Simulation summary

We ran DFT (PBEsol) on ordered CsPbI2.25Br0.75 (space group Pm) and found that its mean electron effective mass is 0.67 electron masses.

We ran r2SCAN meta-GGA on a neutral vacant Re site (6-fold site) in P4Re3 (space group P-1) (35-atom cell) and found that its density of states within about 0.4 eV of the Fermi level is 0.335 states/eV per atom.

We ran r2SCAN meta-GGA on a (11-20)-oriented surface of CN3VW3 (space group P3m1) (4.3 Å film) and found that its surface energy is 2.92 J/m².

When a (110)-oriented surface of Cu3RuY4 (space group P4/mmm) (4.8 Å film) is calculated with DFT (PBEsol), the surface energy is 1.17 J/m².